Calculated properties

At the r2SCAN+rVV10//rev-vdW-DF2 level, the reaction HCOOH* → CHOH* + O* on Ir(111) precovered with 1.9 hfac per nm² (1.61 nm² cell, hfac: hexafluoroacetylacetonate) (remark: the same calculation in rev-vdW-DF2 missed its lab check on clean surfaces' barriers; any barrier to entering the layer is left out) shows an energy of the transition state relative to the gas-phase reactant of -0.12 eV.

According to DFT-PBEsol, the band of the antisymmetric N-C stretch of CH3 bonded to N (mixed with the rock of CH3 bonded to N; the lower in wavenumber of 2 such; one mode per cell) at the reacting site after the step O-Mo(NMe2)3* → O-MoH(NMe2)2* + MeN=CH2 (earlier: Mo(NMe2)4 binds at O-H and loses NMe2 as HNMe2) on α-cristobalite SiO2(101) with 4.9 single silanols per nm² (1.6 nm² cell) (remark: such values missed their lab check in r2SCAN+rVV10; the product may have lower forms) has a harmonic wavenumber of 986 cm-1.

At the harmonic transition-state theory on optB88-vdW//rev-vdW-DF2 level, the reaction Rh(C2H4)2(Cp)* → Rh(cyclo[CCHCHCHCH])(C2H4)2* + H* on Rh(211) precovered with 7.9 NH per nm² (in-plane cell area 1.78 nm²) (remark: the same calculation in rev-vdW-DF2 missed its lab check on clean surfaces' barriers; may be too fast, as any rise to the separated fragments isn't counted) shows a log10 of the forward rate constant in s⁻¹ (200 °C) of 2.4, a log10 of the forward rate constant in s⁻¹ (300 °C) of 4.1, a log10 of the forward rate constant in s⁻¹ (400 °C) of 5.3 and a log10 of the reaction probability per collision from the gas (300 °C, if the layer doesn't block it) of -5.0.

At the DFT-r2SCAN level, F on C's site next to a vacancy of C in 4H-SiC [P63mc] (on the quasi-cubic site of C and the quasi-cubic site of C, net spin 0 μB at charge +1 and 1 μB at charge 0, in a metastable form at charge +1) (remark: such energies were too low in their lab check) shows a vertical emission energy if radiative (electron capture at charge +1) of 0.52 eV, a vertical photoionization energy (electron release from charge 0) of 1.62 eV, a vertical emission energy if radiative (hole capture at charge 0) of 0.99 eV and a vertical photoionization energy (hole release from charge +1) of 2.09 eV.

At the DFT-HSE06 level, polar orthorhombic (Pca21) ZrO2 with Ge on 6.25% of the cation sites and Ce on 6.25% of the cation sites (stress-free, one quasi-random Zr28Ge2Ce2O64 cell, single domain, axis 1 the long one and 3 along the polarization as counted from fluorite) (remark: not checked against measurements; the polar phase is strongly distorted) shows a piezoelectric constant d33,f of a clamped film (along c) of -12.76 pm/V.

At the optB88-vdW//rev-vdW-DF2 level, the reaction Ru(cymene)(tmm)* + O* → Ru(cymene)* + CH2C(CH2)CH2O* on Ru(0001) precovered with 5.0 O per nm² (1.59 nm² cell, cymene: p-cymene, tmm: trimethylenemethane) (remark: the same calculation in rev-vdW-DF2 missed its lab check on clean surfaces' barriers; the clean surface's value is doubtful; DFT didn't follow the whole path; the clean surface's cell may differ in width; it binds differently on the clean surface) shows an energy of the transition state less that on the clean surface, both relative to the gas of -0.31 eV.

At the DFT-r2SCAN level, the complex formed by a carbon atom occupying a nitrogen lattice site and a sulfur atom occupying a nitrogen lattice site (C_N–S_N) in aluminum nitride (lowest-energy configuration for each charge state) (remark: not checked against measurements) shows a relaxation volume (charge +1, Fermi level at the valence band top) of 15.8 Å³, a relaxation volume (charge +1, Fermi level at the conduction band bottom) of 22.5 Å³, a slope of the formation energy with tensile biaxial strain in the (001) plane (charge +1, Fermi level at the valence band top) of -269 meV/%, a slope of the formation energy with tensile strain under uniaxial stress along [100] (charge +1, Fermi level at the valence band top, minimum over orientations) of -103 meV/% and a slope of the formation energy with tensile strain under uniaxial stress along [100] (charge +1, Fermi level at the valence band top, maximum over orientations) of -92 meV/%.

According to HSE06+D3(BJ)//r2SCAN+rVV10, Rh_6 on clean monoclinic ZrO2(-111) (lowest-energy geometry found, no chemical reaction with the support) (remark: the same calculation in r2SCAN+rVV10 missed its lab check; rests on an intact structure that is metastable against reacting with the surface) has a binding energy per atom against isolated adatoms (positive if bound) of 0.99 eV.

At the DFT-r2SCAN level, La on a Hf site at the (011) twin boundary of monoclinic HfO2 (Hf site at 2.2 Å from the boundary plane, net charge -1, 1 solute/1.13 nm²) (remark: not checked against measurements; no finite-size charge correction; the two grains differ in potential) shows a segregation energy from a substitutional site in bulk HfO2 (negative if bound) of -0.87 eV.

According to rev-vdW-DF2, Al(CH3CH(CH2)CH3)Cp adsorbed on Al/Cu-terminated η2-CuAl(001) (axes b < c < a) has a shortest bond from adsorbate Al to surface Cu of 2.33 Å, a shortest bond from adsorbate Al to surface Al of 3.09 Å, a shortest bond from adsorbate C to surface Al of 2.34 Å, a longest Al-C bond length within the adsorbate of 2.31 Å and a longest C-C bond length within the adsorbate of 1.53 Å.

According to r2SCAN + transition-state theory with a kT/h prefactor, a near-interface Si dangling bond with three C neighbours in SiO2 on the polar 4H-SiC surfaces (0.8 Å into the 4H-SiC from interface 1, the Si face, (0001), of 4H-SiC against SiO2, total charge 0, reaction: Si-H + H′2 → Si-H′ + HH′) (remark: one path at one site in one model; an end point may not be fully relaxed; the reactants have a lower arrangement; the same calculation in HSE06 missed its lab check) has a log10 of the zero-point-corrected forward rate per second (at 125 °C) of -20.1 and a log10 of the zero-point-corrected forward rate per second (at 400 °C) of -6.4.

According to DD-r2SCAN, a vacancy of Se next to a vacancy of Zn in zinc-blende ZnSe [F-43m] (in its lowest form at each charge) (remark: not checked against measurements) has a relaxation volume (charge -2, Fermi level at the valence band top) of -38.7 Å³, a relaxation volume (charge -2, Fermi level at the conduction band bottom) of -61.1 Å³, a slope of the formation energy with tensile biaxial strain in the (001) plane (charge -2, Fermi level at the valence band top) of 133 meV/%, a slope of the formation energy with tensile strain under uniaxial stress along [110] (charge -2, Fermi level at the valence band top, minimum over orientations) of 43 meV/% and a slope of the formation energy with tensile strain under uniaxial stress along [110] (charge -2, Fermi level at the valence band top, maximum over orientations) of 91 meV/%.

According to DFT-r2SCAN, an O atom (bonded to 3 Ga at 1.81 to 1.96 Å) in Ga-Zn-O in the amorphous phase (Ga:Zn at. ratio 2:1) (defect-free, melt-quenched sample 7) (remark: such values missed their lab check; a learned potential made the glass) has a quadrupole coupling C_Q of ¹⁷O of 5.09 MHz and a field-gradient asymmetry η of 0.68.

At the rev-vdW-DF2 level, a single adatom of Hf on a one-layer-thick MoSe2 sheet (remark: the same calculation in r2SCAN+rVV10 missed its lab check on barriers; the adatom is metastable, as it's lower once it enters or rearranges the surface; assumes that the spin changes freely along the path; functionals disagree on its spin) shows a hopping diffusion barrier in the easiest direction of 0.525 eV.

At the optB88-vdW//rev-vdW-DF2 level, the reaction MoCp2Cl2* → MoCpCl2* + (Cp)* on Mo(110) precovered with 1.7 (Cp) per nm² (1.75 nm² cell) (remark: the same calculation in rev-vdW-DF2 missed its lab check on clean surfaces' barriers; the path may rise further; any barrier to entering the layer is left out; only an estimate, as no saddle converged) shows an energy of the transition state relative to the gas-phase reactant of -1.93 eV.

At the HSE06 ΔSCF on r2SCAN geometries level, an O atom (neighbours Ga at 1.86 Å (which has 4 O), Ga at 1.89 Å (5 O), In at 2.10 Å (5 O); 2.72 Å from the defect) at an O vacancy (charge 0; the missing O was bonded to 2 Ga; nearest metals Ga at 1.6 Å, Ga at 1.7 Å, Ga at 2.6 Å, In at 3.3 Å and In at 3.5 Å) in In-Ga-O in the amorphous phase (In:Ga at. ratio 1:2) (remark: not checked against measurements; a learned potential made the glass) shows a core-level O 1s binding-energy shift (relative to its element's mean in the defect-free film) of 0.12 eV.

At the DFT-r2SCAN level, an O atom (bonded to 1 In and 2 Ga; 2.35 Å from the defect) at an O vacancy holding two H (charge +2; as one H on metal and a hydroxyl; the missing O was bonded to 2 In and 2 Ga; nearest metals Ga at 1.8 Å, In at 2.4 Å, Ga at 2.4 Å, In at 2.4 Å and Ga at 3.4 Å) in In-Ga-O in the amorphous phase (In:Ga at. ratio 3:1) (remark: such values missed their lab check; a learned potential made the glass; the sign means little, as η is near 1) shows a quadrupole coupling C_Q of ¹⁷O of -5.87 MHz and a field-gradient asymmetry η of 0.95.

According to harmonic transition-state theory on r2SCAN+rVV10//rev-vdW-DF2, the CH3CH2CH2* → CH3CHCH2* + H* step on Al-terminated D0₂₃-ZrAl3(110) (remark: the same calculation in rev-vdW-DF2 missed its lab check on barriers) has a log10 of the forward rate constant in s⁻¹ (200 °C) of 3.0, a log10 of the forward rate constant in s⁻¹ (300 °C) of 4.8, a log10 of the forward rate constant in s⁻¹ (400 °C) of 6.0 and a log10 of the backward rate constant in s⁻¹ (300 °C, per site at unit coverages) of 5.5.

At the optB88-vdW//rev-vdW-DF2 level, the TiSi2(111) surface reaction Si2H6* → SiH3SiH2* + H* (C54 structure, Si-terminated slab, 5.9 at./nm² of preadsorbed I) (in-plane cell area 1.36 nm²) (remark: the same calculation in rev-vdW-DF2 missed its lab check on clean surfaces' barriers; the layer has a lower arrangement that the search missed; the surface itself rearranges; the layer rearranges into a higher form than its reference, and a lower one may exist) shows an activation barrier from the adsorbed reactant of 0.76 eV.

At the PBEsol on HSE06 geometries level, Al on Si's site next to interstitial H in ZrSiO4 [I41/amd] (charge +1, spin 1/2, about C1 symmetry, nucleus: O with 1 Si at 1.63 Å and 2 Zr at 2.13 to 2.34 Å, 2.68 Å from the atom with the most spin) shows an isotropic ¹⁷O hyperfine coupling a of -5.38 MHz, an axial ¹⁷O hyperfine coupling b (A∥ = a + 2b) of -12.1 MHz, a quadrupole coupling eQVzz/h of ¹⁷O of 2.42 MHz and a net spin on the atom (in its Voronoi cell) of 0.076 electrons.

According to rev-vdW-DF2, the band of the wag of GeH2 bonded to two Ge (mixed with the bend of SiH bonded to Ge and two Si; one mode per cell) at the reacting site after the step Ge2H6(g) → Ge2H5* + H* (at the two atoms of one dimer (bare Si and bare Ge)) on Si(001)-(2×1):H surface (termination intact outside the sites involved) (in-plane cell area of 2.4 nm²) (remark: not checked against measurements; the product may have lower forms) has an infrared intensity (per cell, field normal to the surface) of 21 km/mol.

At the DFT-r2SCAN level, CdTe [F-43m] (in uniaxial strain normal to (111), lateral lattice held) shows a true tensile stress (at 15% tensile strain) of 5.96 GPa and a true tensile stress (at 18% tensile strain) of 4.99 GPa.

At the DFT-PBEsol level, grain boundary diffusion of N along the Σ3(112)[1-10] symmetric tilt boundary of fcc Cu (remark: the same calculation in r2SCAN missed its lab check) shows a migration barrier of the interstitial N (along [1-10]) of 0.33 eV.

According to HISS, a Si vacancy with added H near the interface of pseudomorphic Si0.75Ge0.25 on Si(001) (3.4 Å from interface 1 on the Si side) (remark: one site in one model; not checked against measurements) has a binding energy (positive if bound) relative to a free H atom (charge +1 before and after) of 3.17 eV, a binding energy (positive if bound) relative to a free H atom (charge -1 before and after) of 3.13 eV, a binding energy (positive if bound) relative to a free H atom (charge -2 before and after) of 2.93 eV, a binding energy (positive if bound) relative to a free H atom (Fermi level at the VBM of Si0.75Ge0.25) of 3.18 eV and a binding energy (positive if bound) relative to a free H atom (Fermi level at the CBM of Si0.75Ge0.25) of 2.93 eV.

At the G0W0@ωB97X-D3(BJ)//ωB97X-D3(BJ) level, gaseous Ru(CO)4(N2) (name: tetracarbonyl(dinitrogen)ruthenium) (remark: not checked against measurements) shows a binding energy of occupied level 1 (counted from the highest, with levels of like energy grouped) of 8.3 eV, a binding energy of occupied level 2 (counted from the highest, with levels of like energy grouped) of 10.1 eV, a binding energy of occupied level 3 (counted from the highest, with levels of like energy grouped) of 15.1 eV, a binding energy of occupied level 4 (counted from the highest, with levels of like energy grouped) of 15.8 eV, a binding energy of occupied level 5 (counted from the highest, with levels of like energy grouped) of 16.3 eV and a binding energy of occupied level 6 (counted from the highest, with levels of like energy grouped) of 16.9 eV.

According to r2SCAN+rVV10, a surface Ti atom (bonded to 5 N, and to N of the adsorbate; level with the adsorbate-free surface's top heavy atom; one of 2 alike) beside the adsorbed product of the step SiH(NMe2)3 → SiH(NMe2)2* + NMe2* on bare TiN(100) (coverage 0.86 per nm²) (remark: the program warned about the relaxation's electronic state; the product may have lower forms) has a shortest bond length Ti-N of 2.12 Å, a longest bond length Ti-N of 2.13 Å and a bond length Ti-N (to the adsorbate) of 2.29 Å.

At the DFT-r2SCAN level, an O atom (bonded to 2 Ga and 1 Zn; 2.89 Å from the defect) at an O vacancy holding two H (charge +2; as one H on metal and a hydroxyl; the missing O was bonded to 2 Ga and 1 Zn; nearest metals Zn at 1.7 Å, Ga at 1.8 Å, Ga at 3.0 Å, Ga at 3.1 Å and Ga at 3.6 Å) in Ga-Zn-O in the amorphous phase (Ga:Zn at. ratio 1:1) (remark: such values missed their lab check; a learned potential made the glass; includes a lasting rearrangement of the glass) shows a quadrupole coupling C_Q of ¹⁷O of 5.65 MHz and a field-gradient asymmetry η of 0.32.

At the r2SCAN on HSE06 geometries level, the complex formed by a fluorine atom occupying an oxygen lattice site and a hafnium atom occupying a germanium lattice site (F_O–Hf_Ge) in alpha-quartz germanium dioxide [P3_121, #152] (charge 0, spin 1/2, about C1 symmetry, nucleus: O with 1 Ge at 1.73 Å and 1 Hf at 1.93 Å, 3.39 Å from the atom with the most spin) (remark: this charge is never the stable one) shows a quadrupole coupling eQVzz/h of ¹⁷O of -5.43 MHz and a net spin on the atom (in its Voronoi cell) of 0.026 electrons.

At the PBEsol ΔSCF on r2SCAN+rVV10 geometries level, an O atom (bonded to H and C; donating an H bond to O) of intact adsorbed HCOOH on pristine β-Ga2O3(010) (surface coverage 0.73 nm⁻²) (remark: not checked against measurements; the surface is metastable, as it has a lower form; at best metastable, as a reacted form is lower; a bond of the surface opens) shows a core-level O 1s binding-energy shift (relative to O bonded to H and C in gaseous HCOOH) of -2.95 eV.

According to DFT-r2SCAN, Ti5Si3 [P63/mcm] (Mn5Si3-type structure, in shear on (01-10) along [0001], other stresses relaxed) has a volume change (at 1.4% shear strain) of 0.0 %, a volume change (at 3.5% shear strain) of 0.1 %, a volume change (at 7% shear strain) of 0.2 %, a volume change (at 10.5% shear strain) of 0.5 %, a volume change (at 14% shear strain) of 0.9 % and a volume change (at 17.5% shear strain) of 1.5 %.

At the LAK on r2SCAN geometries level, a Ga atom (bonded to 5 O; to 4 O without the defect; 3.76 Å from the defect) at interstitial H (charge -1; as a hydroxyl; nearest metals In at 2.3 Å, Zn at 2.3 Å, Zn at 2.6 Å, In at 2.7 Å and In at 2.8 Å) in a-InGaZnO (In:Ga:Zn = 3:1:1) (remark: such values missed their lab check; a learned potential made the glass; it may ionize in a larger cell; metals trap two of the electrons, and in HSE06 such forms are almost never as stable as charge +1) shows a quadrupole coupling C_Q of ⁷¹Ga of -23.1 MHz.

According to PBEsol on r2SCAN geometries, an extra Fe atom in amorphous HfO2 (Fermi level at mid-gap) (remark: not checked against measurements; a learned potential made the glass; this method may prefer other sites) has a most stable charge state of 2 e.